Calculated properties

r²SCAN predicts that a neutral missing Y atom in YOF (space group #14) (Y-rich) has a formation energy of 14.50 eV.
r2SCAN with HSE06 band edges predicts that a H interstitial defect in Sr2Bi2O2S3 (space group #12) has a ZPL energy for hole capture by the -1 charge state of 1.32 eV and a reorganization energy for hole capture by the q = -1 defect of 1.48 eV.
r²SCAN gives the (0 0 1) facet of Ba2AgTeO6 (space group #87) (top layer a half layer of Ba, then O) a surface energy of 1.00 J/m².
r²SCAN predicts that the (0001) facet of alpha-Ga2O3 (top layer Ga, then 3 O) has a surface energy of 1.23 J/m².
HSE06 gives the (1 0 1) facet of anti-Ruddlesden-Popper Sr4P2O (top layer a half layer of SrO, then Sr, from the bulk band edges) a VBM depth below vacuum of 2.69 eV.
r2SCAN+rVV10 gives the (0 0 1) facet of MgCd2ZnSe4 (space group #82) (top layer Mg (out of MgCd), then 2 Se, from the bulk band edges) a VBM depth below vacuum of 7.27 eV.
r2SCAN+rVV10 gives the (100) surface of Zn2TeSe (space group P-4m2) (ending in ZnSe over ZnTe, from the bulk band edges) a VBM depth below vacuum of 5.49 eV.
r2SCAN with HSE06 band edges gives a missing H atom in Cs4Mg3H10 (space group #64) (site 8f at 0 0.26 0.35) a number of unpaired electrons in the +1 charge state of 0.00, a number of unpaired electrons in the 0 charge state of 1 and a number of unpaired electrons in the -1 charge state of 0.00.